1. CaCuF5 (P-1), Eu substituting for Ca, 1 in 4: PBEsol (remark: not the ground state; doubtful: the cells may be in different spin or electronic states, so their differences needn't come from the stated change) lattice constant a 5.476 Å, lattice constant b 5.476 Å, lattice constant c 7.707 Å, change in volume per atom 1.350 %
2. Ca2Mg3Y (P4/mmm): r2SCAN lattice constant a 3.864 Å, lattice constant c 12.09 Å
3. Ca$_{5}$HSn$_{3}$ (Fmmm), Sr incorporated on the Ca sublattice (SrCa) (4-fold site), 1/20 substitution: r2SCAN lattice constant a 11.62 Å, lattice constant b 11.62 Å, lattice constant c 14.90 Å, mean distance from the doped site to its 4 nearest neighbours 3.308 Å, change in volume per atom 0.963 %
4. Br$_{3}$ClCs$_{2}$Hg (Immm): HSE06 lattice constant a 5.598 Å, lattice constant b 5.688 Å, lattice constant c 17.47 Å, density 4.427 g/cm³, mean distance to the nearest neighbour 3.005 Å, shortest distance between two atoms 2.695 Å